Relaxed structures from a DFT study of HCl adsorbed on Ru/Si-terminated CsCl-type RuSi(110) precovered with 8.2 Cl per nm²

They can include metastable forms and reference structures, such as a clean host or a free molecule. Learned potentials proposed many of the starting structures, and made any amorphous part.

A slab (Cl9HRu32Si32), relaxed in rev-vdW-DF2 with the first 32 atoms held:
74
Lattice="10.1525 0 0 -3.3842 9.5719 0 0 0 25" pbc="T T F"
Ru 0.846 1.196 6
Si 3.384 1.196 6
Ru 5.922 1.196 6
Si 8.46 1.196 6
Si 0 3.59 6
Ru 2.538 3.59 6
Si 5.076 3.59 6
Ru 7.614 3.59 6
Ru -0.846 5.982 6
Si 1.692 5.982 6
Ru 4.23 5.982 6
Si 6.768 5.982 6
Si -1.692 8.375 6
Ru 0.846 8.375 6
Si 3.384 8.375 6
Ru 5.922 8.375 6
Si 0 0 8.072
Ru 2.538 0 8.072
Si 5.076 0 8.072
Ru 7.614 0 8.072
Ru -0.846 2.393 8.072
Si 1.692 2.393 8.072
Ru 4.23 2.393 8.072
Si 6.768 2.393 8.072
Si -1.692 4.786 8.072
Ru 0.846 4.786 8.072
Si 3.384 4.786 8.072
Ru 5.922 4.786 8.072
Ru -2.538 7.179 8.072
Si 0 7.179 8.072
Ru 2.538 7.179 8.072
Si 5.076 7.179 8.072
Ru 4.195 5.966 10.05
Ru 5.95 8.384 10.026
Ru 0.855 1.211 10.061
Si 8.449 1.179 10.126
Ru 2.534 3.586 10.137
Ru 7.592 3.621 10.11
Ru -0.809 5.972 10.076
Si -1.661 8.381 10.135
Ru 0.898 8.36 10.103
Si 3.389 1.225 10.19
Ru 5.858 1.24 10.167
Si -0.014 3.589 10.189
Si 5.048 3.64 10.227
Si 1.698 5.971 10.222
Si 6.741 6.023 10.191
Si 3.441 8.309 10.209
Ru 2.547 0.043 12.069
Ru 9.266 2.3 12.083
Ru 5.908 4.94 12.141
Ru -2.481 7.249 12.077
Ru 4.31 9.536 12.091
Si 6.78 9.524 12.134
Si 1.625 2.359 12.171
Si 6.719 2.458 12.166
Ru 0.786 4.737 12.214
Ru 2.555 7.15 12.243
Si 1.785 9.45 12.177
Ru 4.222 2.479 12.302
Si -1.682 4.764 12.302
Si 0.047 7.115 12.319
Si 3.406 4.854 12.364
Si 5.21 7.342 12.913
Cl 4.529 0.734 14.123
Cl 7.718 1.553 14.11
Cl -0.99 7.6 14.232
Cl 7.355 4.741 14.261
Cl 3.802 3.877 14.366
Cl 0.57 4.478 14.599
Cl 2.388 7.319 14.59
Cl 5.587 7.538 14.968
H 0.807 2.554 15.112
Cl 1.015 1.245 15.343

A slab (Cl9HRu32Si32), relaxed in rev-vdW-DF2 with the first 32 atoms held:
74
Lattice="10.1525 0 0 -3.3842 9.5719 0 0 0 25" pbc="T T F"
Ru 0.846 1.196 6
Si 3.384 1.196 6
Ru 5.922 1.196 6
Si 8.46 1.196 6
Si 0 3.59 6
Ru 2.538 3.59 6
Si 5.076 3.59 6
Ru 7.614 3.59 6
Ru -0.846 5.982 6
Si 1.692 5.982 6
Ru 4.23 5.982 6
Si 6.768 5.982 6
Si -1.692 8.375 6
Ru 0.846 8.375 6
Si 3.384 8.375 6
Ru 5.922 8.375 6
Si 0 0 8.072
Ru 2.538 0 8.072
Si 5.076 0 8.072
Ru 7.614 0 8.072
Ru -0.846 2.393 8.072
Si 1.692 2.393 8.072
Ru 4.23 2.393 8.072
Si 6.768 2.393 8.072
Si -1.692 4.786 8.072
Ru 0.846 4.786 8.072
Si 3.384 4.786 8.072
Ru 5.922 4.786 8.072
Ru -2.538 7.179 8.072
Si 0 7.179 8.072
Ru 2.538 7.179 8.072
Si 5.076 7.179 8.072
Ru 4.228 5.988 10.028
Ru 5.917 8.377 10.026
Ru 0.878 1.204 10.063
Ru 5.874 1.238 10.092
Ru 2.544 3.558 10.061
Ru 7.648 3.557 10.121
Ru -0.804 5.963 10.125
Si 6.767 5.985 10.124
Ru 0.796 8.406 10.084
Si 3.364 8.388 10.123
Si 3.37 1.21 10.236
Si 8.518 1.182 10.206
Si 0.047 3.555 10.227
Si 5.028 3.612 10.229
Si 1.725 5.933 10.206
Si -1.73 8.411 10.224
Ru 5.928 4.855 12.09
Ru 2.546 7.219 12.059
Si 5.056 7.198 12.082
Ru 7.549 7.157 12.091
Ru 4.197 9.546 12.06
Ru -0.801 2.273 12.191
Si -1.587 4.711 12.154
Ru 0.979 4.772 12.188
Ru -0.88 9.545 12.245
Si 5 0.062 12.274
Si 1.667 2.392 12.254
Ru 4.229 2.441 12.26
Si 6.746 2.415 12.276
Si -0.023 7.185 12.279
Si 3.527 4.988 12.878
Si 6.635 9.388 12.893
Cl 7.444 5.515 14.088
Cl 0.41 6.142 14.241
Cl 2.599 8.947 14.167
Cl 7.877 2.363 14.255
Cl 4.502 2.417 14.626
Cl -0.756 9.24 14.572
Cl 3.693 5.559 14.903
Cl 6.175 9.063 14.92
H 2.503 2.603 15.36
Cl 1.213 2.828 15.564

A slab (Cl9HRu32Si32), relaxed in rev-vdW-DF2 with the first 32 atoms held:
74
Lattice="10.1525 0 0 -3.3842 9.5719 0 0 0 25" pbc="T T F"
Ru 0.846 1.196 6
Si 3.384 1.196 6
Ru 5.922 1.196 6
Si 8.46 1.196 6
Si 0 3.59 6
Ru 2.538 3.59 6
Si 5.076 3.59 6
Ru 7.614 3.59 6
Ru -0.846 5.982 6
Si 1.692 5.982 6
Ru 4.23 5.982 6
Si 6.768 5.982 6
Si -1.692 8.375 6
Ru 0.846 8.375 6
Si 3.384 8.375 6
Ru 5.922 8.375 6
Si 0 0 8.072
Ru 2.538 0 8.072
Si 5.076 0 8.072
Ru 7.614 0 8.072
Ru -0.846 2.393 8.072
Si 1.692 2.393 8.072
Ru 4.23 2.393 8.072
Si 6.768 2.393 8.072
Si -1.692 4.786 8.072
Ru 0.846 4.786 8.072
Si 3.384 4.786 8.072
Ru 5.922 4.786 8.072
Ru -2.538 7.179 8.072
Si 0 7.179 8.072
Ru 2.538 7.179 8.072
Si 5.076 7.179 8.072
Ru 5.926 1.207 10.048
Ru 0.863 8.378 10.02
Si 3.379 1.187 10.111
Ru 2.512 3.623 10.104
Ru 7.62 3.603 10.111
Ru -0.874 5.973 10.051
Ru 4.276 5.956 10.095
Si 3.408 8.384 10.119
Ru 5.974 8.352 10.095
Ru 0.765 1.238 10.168
Si 8.438 1.252 10.213
Si -0.035 3.634 10.227
Si 5.105 3.576 10.217
Si 1.654 6.016 10.187
Si 6.778 5.96 10.218
Si -1.641 8.312 10.205
Ru 7.622 0.009 12.057
Ru 4.176 2.315 12.079
Ru 0.83 4.929 12.142
Ru 2.581 7.244 12.058
Si 1.707 9.54 12.08
Ru -0.77 9.554 12.076
Si 1.631 2.459 12.155
Ru -2.505 7.155 12.234
Si -3.309 9.459 12.187
Ru 9.275 2.467 12.322
Ru 5.892 4.733 12.261
Si -1.701 4.824 12.31
Si 3.398 4.754 12.267
Si 5.14 7.122 12.267
Si 6.607 2.217 12.662
Si 0.14 7.358 12.878
Cl 2.703 1.573 14.118
Cl 9.709 0.775 14.156
Cl 4.119 7.696 14.197
Cl 2.298 4.778 14.258
Cl -1.19 3.945 14.37
Cl 7.517 7.37 14.586
Cl 6.405 1.691 14.848
Cl 5.659 4.783 14.763
Cl 0.556 7.599 14.932
H 5.877 3.452 15.018

A slab (Cl9HRu32Si32), relaxed in rev-vdW-DF2 with the first 32 atoms held:
74
Lattice="10.1525 0 0 -3.3842 9.5719 0 0 0 25" pbc="T T F"
Ru 0.846 1.196 6
Si 3.384 1.196 6
Ru 5.922 1.196 6
Si 8.46 1.196 6
Si 0 3.59 6
Ru 2.538 3.59 6
Si 5.076 3.59 6
Ru 7.614 3.59 6
Ru -0.846 5.982 6
Si 1.692 5.982 6
Ru 4.23 5.982 6
Si 6.768 5.982 6
Si -1.692 8.375 6
Ru 0.846 8.375 6
Si 3.384 8.375 6
Ru 5.922 8.375 6
Si 0 0 8.072
Ru 2.538 0 8.072
Si 5.076 0 8.072
Ru 7.614 0 8.072
Ru -0.846 2.393 8.072
Si 1.692 2.393 8.072
Ru 4.23 2.393 8.072
Si 6.768 2.393 8.072
Si -1.692 4.786 8.072
Ru 0.846 4.786 8.072
Si 3.384 4.786 8.072
Ru 5.922 4.786 8.072
Ru -2.538 7.179 8.072
Si 0 7.179 8.072
Ru 2.538 7.179 8.072
Si 5.076 7.179 8.072
Ru 5.925 1.201 10.012
Ru 7.615 3.59 10.035
Ru 0.83 8.354 10.049
Ru 0.88 1.2 10.111
Si 8.466 1.195 10.124
Ru 2.492 3.634 10.095
Si 5.072 3.594 10.123
Ru -0.835 5.999 10.076
Ru 4.222 6.017 10.113
Ru 5.982 8.344 10.099
Si 3.409 1.153 10.194
Si -0.042 3.625 10.247
Si 1.671 6.002 10.222
Si 6.819 5.956 10.25
Si -1.668 8.36 10.224
Si 3.333 8.386 10.194
Ru 7.604 0.041 12.053
Ru 9.251 2.348 12.105
Ru 4.271 2.398 12.052
Si 6.75 2.366 12.087
Ru 5.902 4.716 12.105
Ru 2.629 0.01 12.175
Si 3.292 4.798 12.205
Si 0.034 7.225 12.206
Ru 2.515 7.273 12.174
Si -3.343 9.488 12.207
Si 1.652 2.418 12.298
Ru 0.824 4.8 12.254
Si 5.117 7.148 12.296
Ru -2.516 7.159 12.265
Si 5.142 0.096 12.856
Si 8.291 4.543 12.931
Cl 9.15 0.644 14.124
Cl 4.33 4.067 14.116
Cl 2.084 1.403 14.264
Cl 3.993 7.222 14.252
Cl 1.027 4.917 14.593
Cl -2.422 7.407 14.62
Cl 5.299 0.318 14.939
Cl 7.977 4.069 14.95
H 6.385 6.332 16.218
Cl 5.576 5.91 17.151

A slab (Cl9HRu32Si32), relaxed in rev-vdW-DF2 with the first 32 atoms held:
74
Lattice="10.1525 0 0 -3.3842 9.5719 0 0 0 25" pbc="T T F"
Ru 0.846 1.196 6
Si 3.384 1.196 6
Ru 5.922 1.196 6
Si 8.46 1.196 6
Si 0 3.59 6
Ru 2.538 3.59 6
Si 5.076 3.59 6
Ru 7.614 3.59 6
Ru -0.846 5.982 6
Si 1.692 5.982 6
Ru 4.23 5.982 6
Si 6.768 5.982 6
Si -1.692 8.375 6
Ru 0.846 8.375 6
Si 3.384 8.375 6
Ru 5.922 8.375 6
Si 0 0 8.072
Ru 2.538 0 8.072
Si 5.076 0 8.072
Ru 7.614 0 8.072
Ru -0.846 2.393 8.072
Si 1.692 2.393 8.072
Ru 4.23 2.393 8.072
Si 6.768 2.393 8.072
Si -1.692 4.786 8.072
Ru 0.846 4.786 8.072
Si 3.384 4.786 8.072
Ru 5.922 4.786 8.072
Ru -2.538 7.179 8.072
Si 0 7.179 8.072
Ru 2.538 7.179 8.072
Si 5.076 7.179 8.072
Ru 0.802 8.378 10.039
Ru 0.902 1.207 10.093
Ru 5.928 1.232 10.07
Ru 2.578 3.594 10.072
Ru 7.652 3.568 10.058
Ru -0.843 5.972 10.086
Ru 4.233 6.019 10.099
Si 6.76 5.961 10.124
Ru 5.936 8.406 10.057
Si 8.484 1.199 10.185
Si 5.064 3.549 10.174
Si 0.035 3.578 10.184
Si 1.683 6.017 10.164
Si -1.705 8.371 10.206
Si 3.343 8.425 10.196
Si 3.405 1.151 10.277
Ru 7.613 0.057 12.128
Ru -0.833 2.45 12.135
Ru 5.937 4.727 12.053
Ru 0.936 4.813 12.104
Si 3.382 4.76 12.144
Ru 7.494 7.1 12.093
Ru 2.476 7.278 12.084
Si 6.726 2.344 12.23
Ru 4.205 2.37 12.247
Si 8.45 4.73 12.197
Si 5.017 7.158 12.243
Ru -0.908 9.494 12.254
Si 1.67 2.34 12.402
Si -0.007 7.193 12.36
Si 6.727 9.445 12.423
Si 5.125 0.011 12.916
Cl 7.463 5.648 14.165
Cl 4.008 6.566 14.217
Cl 0.553 2.612 14.325
Cl 0.464 6.103 14.295
Cl 5.548 9.45 14.317
Cl 4.056 2.888 14.605
Cl -1.199 9.275 14.589
Cl 2.037 9.355 14.965
H 5.995 2.78 15.402
Cl 7.283 2.689 15.711

A slab (Cl8Ru32Si32), relaxed in rev-vdW-DF2 with the first 32 atoms held:
72
Lattice="10.1525 0 0 -3.3842 9.5719 0 0 0 25" pbc="T T F"
Ru 0.846 1.196 6
Si 3.384 1.196 6
Ru 5.922 1.196 6
Si 8.46 1.196 6
Si 0 3.59 6
Ru 2.538 3.59 6
Si 5.076 3.59 6
Ru 7.614 3.59 6
Ru -0.846 5.982 6
Si 1.692 5.982 6
Ru 4.23 5.982 6
Si 6.768 5.982 6
Si -1.692 8.375 6
Ru 0.846 8.375 6
Si 3.384 8.375 6
Ru 5.922 8.375 6
Si 0 0 8.072
Ru 2.538 0 8.072
Si 5.076 0 8.072
Ru 7.614 0 8.072
Ru -0.846 2.393 8.072
Si 1.692 2.393 8.072
Ru 4.23 2.393 8.072
Si 6.768 2.393 8.072
Si -1.692 4.786 8.072
Ru 0.846 4.786 8.072
Si 3.384 4.786 8.072
Ru 5.922 4.786 8.072
Ru -2.538 7.179 8.072
Si 0 7.179 8.072
Ru 2.538 7.179 8.072
Si 5.076 7.179 8.072
Ru 5.925 1.2 10.014
Ru 7.614 3.589 10.035
Ru 0.831 8.354 10.05
Ru 0.881 1.2 10.112
Si 8.465 1.194 10.123
Ru 2.492 3.635 10.096
Si 5.072 3.593 10.123
Ru -0.834 5.999 10.075
Ru 4.222 6.017 10.112
Ru 5.98 8.347 10.096
Si 3.409 1.152 10.195
Si -0.043 3.626 10.248
Si 1.67 6.001 10.223
Si 6.817 5.954 10.249
Si -1.667 8.361 10.222
Si 3.334 8.384 10.194
Ru 7.605 0.038 12.054
Ru 9.248 2.347 12.105
Ru 4.269 2.397 12.054
Si 6.75 2.367 12.086
Ru 5.899 4.716 12.105
Ru 2.631 0.008 12.177
Si 3.291 4.797 12.205
Si 0.03 7.222 12.207
Ru 2.515 7.269 12.177
Si -3.343 9.487 12.204
Si 1.65 2.418 12.296
Ru 0.821 4.799 12.257
Si 5.113 7.148 12.296
Ru -2.517 7.16 12.257
Si 5.143 0.094 12.85
Si 8.285 4.538 12.938
Cl 9.15 0.653 14.122
Cl 4.332 4.06 14.121
Cl 2.086 1.396 14.263
Cl 4.006 7.218 14.264
Cl 1.023 4.909 14.598
Cl -2.482 7.388 14.597
Cl 5.301 0.318 14.938
Cl 7.96 4.08 14.962
